Relaxed structures from a DFT study of interstitial O near the interface of amorphous ZrO2 on amorphous Al2O3

They can include metastable forms and reference structures, such as a clean host or a free molecule. Learned potentials proposed many of the starting structures, and made any amorphous part.

A periodic cell (Al52O159Zr40, charge +2), relaxed in r2SCAN:
251
Lattice="11 0 0 0 11 0 0 0 23.5601" pbc="T T T"
Al 3.294 7.113 0.003
O 0.738 4.484 0.111
Zr 0.055 6.522 0.135
Zr 4.63 2.324 0.432
Zr 1.135 9.429 0.352
O 9.655 3.065 0.504
O 3.741 5.387 0.483
O 2.349 0.116 0.565
O 7.132 7.219 0.592
Zr 8.138 1.815 0.843
Zr 4.476 9.978 0.924
O 10.129 8.248 1.099
Zr 8.083 8.89 1.108
O 1.732 7.516 1.163
O 4.4 7.774 1.32
O 8.579 10.952 1.494
O 7.492 4.918 1.576
O 0.889 1.882 1.662
O 6.294 9.799 1.715
Zr 5.351 5.808 1.837
O 4.303 1.19 2.022
O 5.04 3.736 1.993
Zr 0.012 3.75 2.146
O 10.288 5.8 2.093
O 0.913 9.686 2.417
O 6.988 1.698 2.647
O 3.461 9.911 2.649
Zr 2.113 0.545 2.764
O 1.646 4.233 3.032
Zr 10.707 7.888 3.081
Zr 2.998 7.959 3.105
O 8.419 8.934 3.193
O 3.936 6.172 3.31
Zr 8.264 5.244 3.381
O 6.625 6.589 3.41
Zr 7.296 10.781 3.358
Zr 5.13 2.477 3.604
O 9.465 3.483 3.559
O 1.372 6.915 3.717
O 3.285 1.563 4.211
O 9.336 6.837 4.336
O 6.94 3.943 4.356
O 8.842 0.498 4.532
O 0.916 0.724 4.463
Zr 2.515 5.14 4.56
O 6.152 9.627 4.602
O 4.31 3.999 4.655
Zr 7.348 7.903 4.882
O 10.985 8.854 4.898
O 3.391 8.474 5.02
Zr 8.293 2.461 5.076
O 6.32 1.511 5.151
Zr 10.456 10.681 5.526
O 1.734 3.475 5.618
O 7.348 6.022 5.921
Zr 2.191 1.476 6.015
Zr 5.577 4.893 6.042
O 8.762 8.912 6.026
O 1.262 6 6.123
O 4 0.4 6.209
Zr 10.403 7.205 6.229
O 10.068 2.051 6.284
O 9.88 5.154 6.337
O 3.907 6.019 6.328
Zr 4.592 9.337 6.309
O 6.33 8.312 6.726
O 1.204 10.858 6.797
O 7.732 3.24 6.894
Zr 0.503 4.138 7.096
Zr 5.668 1.435 7.202
O 4.739 3.294 7.155
O 7.679 0.702 7.485
O 0.776 8.11 7.517
Zr 2.538 6.887 7.64
O 9.813 10.528 7.592
Zr 8.274 5.144 7.72
Zr 7.682 9.617 7.651
O 1.386 2.381 7.875
O 9.227 7.124 7.933
O 5.635 10.458 7.927
O 3.513 8.688 7.971
Zr 9.358 1.675 8.139
O 6.232 5.191 8.085
O 3.676 1.095 8.466
O 9.9 3.726 8.521
O 1.312 5.368 8.544
Zr 0.597 9.896 8.488
O 5.973 2.18 9.109
Zr 4.958 3.998 9.141
O 3.812 5.898 9.202
O 8.223 9.14 9.54
O 10.78 0.856 9.557
Zr 2.032 1.788 9.726
Zr 4.237 10.461 9.693
O 8.477 5.513 9.776
O 5.533 8.689 9.822
O 2.027 10.512 9.762
O 3.121 3.577 9.99
Zr 9.463 7.37 10.014
O 8.532 2.264 10.089
O 2.081 7.409 10.151
O 10.918 8.818 10.155
Zr 1.979 5.29 10.467
O 0.749 3.61 10.624
Zr 4.179 7.378 10.577
Zr 9.617 4.031 10.663
O 6.001 10.951 10.756
Zr 6.722 1.808 10.94
O 3.688 1.092 11.029
O 5.912 3.879 10.98
O 10.716 5.995 11.111
Zr 6.983 9.202 11.174
O 3.544 9.177 11.334
O 6.133 7.103 11.384
Zr 10.178 0.693 11.53
Zr 1.502 8.964 11.579
O 1.288 1.354 11.739
O 8.585 7.846 11.752
O 8.176 0.537 12.014
O 3.356 6.059 12.024
O 10.178 2.6 12.237
O 8.408 4.368 12.315
Al 0.913 3.052 12.356
O 10.952 10.074 12.439
Al 6.65 4.417 12.46
O 6.473 6.308 12.517
Al 2.887 1.121 12.675
Al 10.9 6.229 12.896
O 6.566 2.388 12.97
O 1.23 7.431 12.983
O 0.82 4.714 13.131
O 7.01 9.047 13.241
Al 7.803 7.339 13.323
O 2.364 2.817 13.415
O 2.185 10.467 13.398
O 4.382 0.628 13.635
Al 8.238 1.419 13.644
Al 2.929 6.634 13.702
O 9.307 6.284 13.779
O 9.877 0.723 13.975
O 3.698 8.223 14.102
Al 0.43 10.711 14.144
O 6.778 4.63 14.218
Al 5.652 1.616 14.307
Al 8.566 4.576 14.282
Al 3.7 10.046 14.374
O 8.776 2.844 14.591
O 4.533 5.878 14.581
O 7.04 0.551 14.692
Al 1.669 4.084 14.763
Al 6.946 9.784 14.853
O 6.933 7.292 15.007
O 0.953 1.238 15.101
Al 10.346 2.138 15.187
O 2.119 5.839 15.155
Al 5.051 7.569 15.151
Al 5.483 4.624 15.374
O 10.962 3.881 15.459
O 5.292 9.508 15.454
O 10.94 9.669 15.468
O 5.268 2.801 15.592
O 8.32 9.248 15.836
O 3.26 10.905 15.884
O 2.523 3.228 16.106
O 8.569 5.212 16.051
Al 2.327 1.393 16.173
Al 8.298 7.402 16.206
O 10.062 7.117 16.448
O 9.782 1.248 16.604
Al 10.358 5.219 16.625
Al 9.432 10.451 16.596
Al 0.152 8.473 16.735
O 4.382 7.311 16.793
Al 2.432 6.287 16.924
O 5.948 4.916 17.09
Al 4.436 10.33 17.165
O 1.731 7.926 17.324
Al 5.601 2.378 17.36
O 7.336 2.864 17.547
Al 7.725 4.666 17.532
O 0.869 5.51 17.485
O 5.441 0.702 17.601
O 7.41 7.206 17.728
O 8.098 0 17.827
Al 8.598 1.674 17.802
O 2.59 1.578 17.885
Al 2.631 3.415 17.916
O 10.408 9.678 17.87
O 3.298 5.178 18.033
Al 5.647 7.613 17.993
O 9.732 4.412 18.165
O 5.562 9.325 18.186
O 3.017 10.1 18.326
O 4.49 3.163 18.586
Al 4.986 4.972 18.65
Al 2.2 8.678 18.862
Al 6.871 10.314 18.867
O 1.267 3.544 19.1
Al 0.273 5.04 19.184
O 7.72 5.142 19.262
Al 2.729 0.532 19.393
O 9.183 2.098 19.374
O 5.364 6.582 19.36
Al 8.04 7.037 19.494
Al 10.747 10.389 19.458
O 0.903 0.667 19.679
O 9.757 6.967 19.698
O 7.638 8.917 19.721
Al 8.913 3.878 19.825
O 0.784 9.025 19.877
O 1.187 6.291 20.088
O 3.146 7.927 20.105
O 6.736 0.469 20.293
Al 1.029 2.318 20.375
O 5.426 4.439 20.443
O 2.791 2.003 20.452
Al 4.035 3.214 20.548
Al 0.073 7.586 20.607
O 9.505 10.813 20.611
O 10.386 4.264 20.74
O 3.804 10.654 20.698
Al 8.304 1.303 20.757
Al 2.749 6.316 20.942
O 7.943 3.099 21.136
Al 5.75 6.096 21.188
O 7.279 7 21.198
O 3.028 4.53 21.276
Al 3.997 8.897 21.349
Al 5.302 0.337 21.448
Al 7.252 8.746 21.427
O 5.114 2.251 21.579
O 5.666 9.407 21.777
Al 6.427 3.483 21.857
O 4.343 6.96 21.915
O 0.45 2.366 22.076
O 0.089 8.083 22.321
Al 9.525 10.627 22.357
O 8.44 0.994 22.53
Al 10.366 3.826 22.539
O 6.385 5.093 22.614
O 1.948 6.322 22.572
O 8.412 9.287 22.643
O 9.42 5.481 22.927
Al 2.486 4.534 23.047
O 3.097 8.929 22.968
O 0.051 10.951 23.127
O 5.093 0.429 23.228
O 2.752 2.762 23.385
Al 1.279 1.5 23.48
O 6.595 2.724 23.52
Al 7.769 5.695 23.53

A periodic cell (Al52O159Zr40, charge +2), relaxed in r2SCAN:
251
Lattice="11 0 0 0 11 0 0 0 23.5601" pbc="T T T"
O 0.723 4.496 0.112
Zr 0.03 6.524 0.197
Zr 1.143 9.456 0.286
Zr 4.623 2.218 0.419
O 2.34 0.123 0.516
O 9.615 3.072 0.521
O 3.862 5.349 0.501
O 6.946 7.163 0.539
Zr 8.116 1.77 0.794
O 9.86 8.129 1.012
Zr 7.918 8.856 1.02
Zr 4.424 9.982 1.057
O 1.373 7.643 1.447
O 8.529 10.892 1.393
O 4.31 7.729 1.456
O 0.857 1.899 1.628
O 7.465 4.925 1.572
O 6.231 9.772 1.795
Zr 5.422 5.721 1.893
O 4.306 1.003 1.991
O 5.011 3.6 2.035
Zr 0.008 3.752 2.142
O 10.203 5.718 2.086
O 0.59 9.96 2.245
O 6.953 1.574 2.57
Zr 2.033 0.571 2.747
O 3.209 9.788 2.734
Zr 10.648 8.206 2.909
O 1.688 4.282 2.969
O 8.47 8.953 3.095
Zr 8.382 5.332 3.343
Zr 2.989 7.842 3.283
O 3.966 6.069 3.38
O 6.696 6.66 3.363
Zr 7.439 10.752 3.411
Zr 5.196 2.27 3.577
O 9.564 3.575 3.626
O 1.191 7.106 3.921
O 3.29 1.541 4.112
O 9.06 0.71 4.249
O 7.022 3.909 4.193
O 9.446 6.984 4.31
O 0.987 0.712 4.489
Zr 2.76 4.789 4.528
O 6.059 9.563 4.463
O 4.485 3.78 4.719
O 10.95 9.052 4.845
Zr 7.494 7.923 4.858
Zr 8.385 2.507 5.046
O 6.504 1.458 5.181
O 3.436 8.221 5.279
Zr 10.409 10.824 5.537
O 1.753 3.295 5.582
O 7.582 5.989 5.701
Zr 0.104 7.133 5.741
O 8.516 9.582 5.707
Zr 5.943 4.675 5.931
Zr 2.377 1.357 5.98
O 1.679 5.803 5.992
Zr 4.83 9.425 6.141
O 4.222 0.39 6.283
O 10.105 2.042 6.314
O 10.205 5.38 6.394
O 4.24 5.801 6.356
O 6.483 8.264 6.638
O 7.745 3.509 6.716
O 1.384 10.807 6.81
Zr 0.659 4.069 7.1
O 4.946 3.209 7.178
O 1.06 8.018 7.33
Zr 5.839 1.364 7.406
Zr 2.972 6.889 7.384
O 7.853 0.773 7.635
Zr 8.478 5.352 7.585
Zr 7.895 9.519 7.648
O 9.989 10.433 7.583
O 1.558 2.334 7.911
O 8.984 7.534 7.896
O 5.875 10.306 7.938
O 6.418 5.335 7.951
O 3.736 8.701 7.979
Zr 9.583 1.606 8.274
O 9.983 3.783 8.439
O 1.544 5.482 8.392
Zr 0.761 9.787 8.415
O 3.98 0.948 8.88
Zr 5.151 4.194 8.967
O 6.196 2.405 9.256
O 4.032 6.108 9.342
O 0.054 0.726 9.539
Zr 4.346 10.029 9.504
O 3.274 3.549 9.628
O 8.509 5.611 9.625
O 8.558 9.519 9.652
Zr 2.201 1.665 9.754
O 2.19 10.382 9.86
Zr 9.424 7.489 9.972
O 5.968 8.492 10.059
O 0.206 8.575 10.055
O 8.983 2.163 10.152
Zr 2.147 5.108 10.198
O 0.862 3.638 10.595
Zr 9.53 4.11 10.64
O 2.012 7.128 10.803
O 5.773 10.938 10.78
Zr 4.792 7.231 10.94
Zr 5.568 1.901 11.124
O 5.488 4.121 11.074
O 10.502 6.011 11.133
O 3.727 8.936 11.275
Zr 7.357 9.738 11.253
O 3.644 1.636 11.443
Zr 10.178 0.949 11.489
O 8.43 7.901 11.649
Zr 1.525 9.069 11.632
O 1.253 1.437 11.804
O 2.889 6.44 11.803
O 8.188 0.458 11.995
O 8.163 4.41 12.167
O 6.205 6.533 12.249
O 10.206 2.861 12.311
O 10.902 10.137 12.289
Al 0.919 3.24 12.375
Al 6.453 4.759 12.354
Al 2.711 1.246 12.932
Al 10.718 6.304 12.869
O 6.405 2.168 12.969
O 0.944 7.597 13.132
O 0.856 4.927 13.172
Al 7.556 7.371 13.158
O 6.956 9.121 13.19
O 2.108 10.433 13.385
Al 8.091 1.393 13.574
O 2.225 2.916 13.551
O 3.822 5.422 13.643
O 9.071 6.297 13.694
O 4.218 0.629 13.805
O 9.829 0.805 13.843
Al 2.426 6.694 13.751
O 6.591 4.603 14.111
Al 0.29 10.695 14.073
Al 8.388 4.567 14.177
O 3.501 8.136 14.157
Al 5.588 1.505 14.415
O 8.635 2.845 14.508
Al 3.57 10.001 14.45
O 7.006 0.472 14.732
Al 1.609 4.153 14.839
O 4.425 5.762 14.942
O 6.749 7.323 14.914
Al 6.851 9.698 14.859
O 0.886 1.197 15.055
Al 10.255 2.161 15.088
Al 4.886 7.582 15.207
O 1.912 5.919 15.314
O 10.868 3.884 15.429
O 5.161 9.482 15.412
O 10.797 9.659 15.406
Al 5.505 4.457 15.452
O 5.238 2.701 15.678
O 8.215 9.176 15.846
O 8.419 5.212 15.98
O 3.094 10.819 15.97
Al 8.198 7.298 16.093
Al 2.189 1.354 16.229
O 2.406 3.212 16.172
O 9.979 7.082 16.369
O 9.68 1.237 16.496
Al 10.26 5.2 16.61
Al 9.32 10.427 16.56
Al 0.05 8.457 16.691
O 4.307 7.324 16.855
Al 2.263 6.274 17.038
O 5.879 4.869 17.134
Al 4.304 10.291 17.241
O 1.619 7.939 17.367
Al 5.535 2.323 17.462
O 7.261 2.841 17.603
Al 7.676 4.675 17.563
O 0.703 5.529 17.585
O 5.353 0.643 17.657
O 7.36 7.111 17.671
O 8.03 0.013 17.79
Al 8.57 1.681 17.762
O 10.338 9.684 17.826
O 2.473 1.544 17.935
Al 2.517 3.386 17.977
Al 5.617 7.574 17.999
O 9.554 4.359 18.094
O 3.18 5.164 18.102
O 5.502 9.286 18.17
O 2.937 10.075 18.42
O 4.383 3.13 18.608
Al 4.881 4.943 18.67
Al 6.802 10.303 18.812
Al 2.102 8.661 18.91
O 1.13 3.546 19.13
O 9.182 2.037 19.348
Al 0.13 5.063 19.25
O 7.625 5.125 19.309
O 5.303 6.554 19.362
Al 8.025 6.981 19.449
Al 10.658 10.366 19.432
Al 2.635 0.515 19.465
O 7.624 8.879 19.612
O 0.812 0.633 19.728
O 9.753 6.858 19.657
Al 8.799 3.815 19.796
O 0.662 8.99 19.88
O 3.03 7.907 20.181
O 6.671 0.421 20.27
O 1.101 6.223 20.256
Al 0.92 2.308 20.377
O 2.682 2.004 20.489
O 5.307 4.403 20.453
Al 3.921 3.202 20.613
Al 10.995 7.556 20.642
O 9.414 10.746 20.59
Al 8.248 1.243 20.704
O 10.239 4.225 20.743
O 3.705 10.645 20.772
O 7.795 2.993 21.026
Al 2.684 6.305 21.038
Al 5.772 6.058 21.13
O 7.277 7.005 21.155
Al 7.224 8.747 21.318
Al 5.252 0.282 21.446
O 2.949 4.531 21.372
Al 3.953 8.899 21.353
O 5.016 2.205 21.617
O 5.638 9.376 21.663
Al 6.352 3.433 21.827
O 4.379 6.933 21.899
O 0.404 2.39 22.095
O 0.094 8.078 22.349
Al 9.482 10.599 22.343
O 8.434 0.997 22.487
O 6.429 5.048 22.528
Al 10.328 3.841 22.551
O 8.329 9.278 22.588
O 2.025 6.391 22.767
O 9.402 5.494 22.935
O 3.15 8.878 23.047
O 0.041 10.937 23.048
Al 2.498 4.536 23.143
O 5.107 0.322 23.238
O 2.748 2.76 23.442
Al 1.262 1.511 23.453
O 6.558 2.697 23.501
Al 7.737 5.685 23.504
Al 3.533 7.075 23.524

A periodic cell (Al52O159Zr40, charge -1, net moment 1 μB), relaxed in r2SCAN:
251
Lattice="11 0 0 0 11 0 0 0 23.5601" pbc="T T T"
O 0.701 4.507 0.135
Al 3.282 7.13 0.077
Zr 0.018 6.557 0.162
Zr 4.626 2.259 0.423
Zr 1.108 9.462 0.378
O 9.602 3.095 0.516
O 3.725 5.404 0.545
O 7.069 7.242 0.523
O 2.307 0.148 0.559
Zr 8.122 1.782 0.815
Zr 4.482 9.979 1.032
O 10.089 8.282 1.05
Zr 8.029 8.912 1.071
O 1.66 7.545 1.273
O 4.377 7.767 1.408
O 8.6 10.925 1.392
O 7.435 4.978 1.6
O 0.85 1.942 1.655
O 6.306 9.817 1.767
Zr 5.355 5.792 1.875
O 4.327 1.073 1.984
O 5.001 3.669 2
O 10.229 5.862 2.112
Zr 0.003 3.804 2.159
O 0.765 9.802 2.388
O 6.943 1.602 2.553
O 3.331 9.864 2.691
Zr 2.092 0.597 2.754
O 1.619 4.316 3.071
Zr 10.643 8.038 3.057
O 8.499 8.935 3.115
Zr 2.973 7.926 3.247
Zr 8.282 5.334 3.418
O 3.941 6.14 3.372
O 6.643 6.704 3.372
Zr 7.413 10.786 3.473
Zr 5.194 2.382 3.59
O 9.493 3.598 3.57
O 1.256 7.045 3.925
O 9.095 0.74 4.147
O 3.315 1.58 4.117
O 6.937 3.906 4.214
O 0.981 0.76 4.439
O 9.398 6.949 4.388
O 6.046 9.552 4.455
Zr 2.664 4.996 4.612
O 4.405 3.908 4.704
Zr 7.467 7.946 4.87
Zr 8.362 2.487 5.014
O 10.904 8.955 4.959
O 6.521 1.391 5.082
O 3.437 8.421 5.133
Zr 10.409 10.837 5.499
O 1.819 3.401 5.644
O 8.454 9.707 5.614
O 7.545 5.961 5.67
Zr 2.341 1.408 5.965
Zr 5.826 4.766 5.993
Zr 10.94 7.147 6.067
O 1.641 5.922 6.187
Zr 4.781 9.46 6.154
O 4.151 0.432 6.322
O 10.034 1.939 6.259
O 10.234 5.166 6.279
O 4.188 5.94 6.466
O 7.745 3.455 6.706
O 6.521 8.308 6.656
O 1.29 10.854 6.728
O 4.906 3.288 7.21
Zr 0.774 4.136 7.237
Zr 5.753 1.439 7.516
Zr 8.525 5.243 7.519
O 1.128 8.095 7.456
O 9.399 7.316 7.616
Zr 7.823 9.712 7.57
O 9.924 10.464 7.559
O 7.784 0.823 7.658
Zr 2.911 6.907 7.738
O 1.601 2.306 7.906
O 5.843 10.353 7.926
O 6.464 5.336 7.952
O 3.782 8.753 7.965
Zr 9.559 1.627 8.249
O 10.044 3.738 8.419
Zr 0.756 9.895 8.432
O 1.536 5.474 8.57
O 4.096 1.054 8.94
Zr 5.147 4.293 9.066
O 6.245 2.477 9.242
O 10.985 0.741 9.514
O 4.107 6.074 9.483
O 8.387 9.266 9.477
O 8.614 5.577 9.553
Zr 4.329 10.057 9.553
O 3.272 3.644 9.73
O 2.211 10.525 9.706
Zr 2.269 1.8 9.797
Zr 9.497 7.438 9.895
O 0.072 8.734 10.025
O 8.951 2.194 10.118
O 5.765 8.53 10.245
O 2.297 7.421 10.329
Zr 2.214 5.345 10.503
O 0.9 3.697 10.639
Zr 9.634 4.064 10.624
O 5.878 10.968 10.693
Zr 5.621 1.901 11.101
O 5.593 4.056 11.103
O 10.663 6.042 11.078
Zr 7.331 9.619 11.209
Zr 4.504 7.389 11.324
O 3.571 9.264 11.396
Zr 10.191 0.864 11.46
O 3.702 1.627 11.468
O 8.543 7.849 11.584
Zr 1.521 8.948 11.578
O 1.301 1.419 11.753
O 8.226 0.375 11.923
O 6.339 6.537 12.134
O 8.282 4.421 12.152
O 10.21 2.736 12.266
Al 6.571 4.816 12.286
O 3.213 5.916 12.258
O 10.921 10.113 12.3
Al 0.916 3.167 12.365
Al 2.744 1.198 12.921
O 6.461 2.103 12.944
Al 10.78 6.255 12.851
O 1.098 7.459 13.002
Al 7.636 7.345 13.127
O 0.697 4.771 13.216
O 7.208 9.127 13.199
O 4.808 8.089 13.294
O 2.087 10.484 13.429
Al 8.1 1.327 13.527
O 2.221 2.871 13.566
O 9.14 6.287 13.686
O 4.244 0.617 13.82
O 9.812 0.748 13.866
Al 2.685 6.58 13.866
O 6.627 4.63 14.057
Al 0.307 10.678 14.071
Al 8.417 4.548 14.164
Al 5.611 1.512 14.406
O 8.636 2.814 14.465
Al 3.545 10.005 14.472
O 3.128 8.21 14.56
O 7.017 0.447 14.727
O 4.333 5.837 14.681
Al 1.513 4.056 14.851
O 6.828 7.329 14.914
Al 6.859 9.658 14.855
O 0.836 1.195 15.112
Al 10.209 2.114 15.1
Al 4.884 7.552 15.085
Al 5.389 4.617 15.306
O 1.894 5.788 15.278
O 10.795 9.639 15.404
O 10.818 3.818 15.501
O 5.166 9.504 15.458
O 5.221 2.803 15.573
O 8.211 9.185 15.901
O 8.439 5.194 15.979
O 3.077 10.843 15.978
Al 8.207 7.32 16.106
Al 2.171 1.343 16.247
O 2.382 3.187 16.188
O 9.982 7.079 16.393
O 9.624 1.22 16.515
Al 10.249 5.185 16.617
Al 9.318 10.42 16.568
Al 0.063 8.453 16.683
O 4.347 7.316 16.818
Al 2.275 6.251 16.989
O 5.845 4.868 17.067
Al 4.36 10.302 17.171
Al 5.501 2.409 17.345
O 1.625 7.912 17.35
O 5.305 0.732 17.511
Al 7.634 4.666 17.513
O 7.245 2.85 17.56
O 0.717 5.499 17.557
O 7.361 7.129 17.685
Al 8.509 1.66 17.769
O 10.36 9.693 17.826
O 8.031 10.983 17.848
O 2.453 1.548 17.958
Al 2.511 3.388 17.978
Al 5.611 7.604 17.968
O 9.576 4.373 18.125
O 3.178 5.173 18.095
O 5.539 9.327 18.193
O 2.979 10.067 18.394
O 4.387 3.158 18.601
Al 4.89 4.979 18.636
Al 2.134 8.654 18.876
Al 6.871 10.234 18.894
O 1.141 3.539 19.156
Al 0.13 5.045 19.225
O 9.136 2.055 19.34
O 7.598 5.11 19.262
Al 2.67 0.497 19.45
O 5.307 6.584 19.357
Al 10.681 10.365 19.433
Al 7.993 6.952 19.46
O 9.724 6.856 19.667
O 7.647 8.839 19.7
O 0.841 0.619 19.756
Al 8.795 3.835 19.781
O 0.683 8.98 19.851
O 1.11 6.231 20.178
O 3.043 7.909 20.162
O 6.679 0.412 20.285
Al 0.972 2.291 20.396
O 2.725 1.986 20.49
O 5.322 4.433 20.456
Al 3.953 3.206 20.576
Al 0 7.548 20.605
O 9.434 10.773 20.583
Al 8.243 1.268 20.716
O 10.226 4.249 20.752
O 3.732 10.624 20.763
O 7.805 3.032 21.048
Al 2.681 6.303 21.002
Al 5.7 6.08 21.174
O 7.252 6.951 21.185
O 2.961 4.52 21.343
Al 5.254 0.284 21.448
Al 7.228 8.69 21.406
Al 3.948 8.869 21.384
O 5.042 2.22 21.595
O 5.643 9.357 21.716
Al 6.352 3.463 21.842
O 4.307 6.947 21.939
O 0.414 2.405 22.098
O 0.047 8.069 22.307
Al 9.496 10.618 22.336
O 8.435 1.006 22.486
Al 10.316 3.852 22.553
O 6.353 5.069 22.602
O 8.378 9.279 22.601
O 1.935 6.35 22.657
O 9.385 5.504 22.952
O 3.092 8.92 23.039
Al 2.467 4.544 23.112
O 0.036 10.954 23.078
O 5.096 0.358 23.227
O 2.739 2.774 23.434
Al 1.248 1.529 23.484
O 6.569 2.706 23.499
Al 7.719 5.704 23.527
